Simulation summary

compound, system, method, remark, solute segregation energy from its most stable site in bulk Mo to the most favourable segregation site (negative for exothermic segregation) [eV]
C at the Σ5 (001) twist grain boundary in bcc Mo, 1.01 solute atoms per nm², r2SCAN meta-GGA, this method missed its lab check, -2.97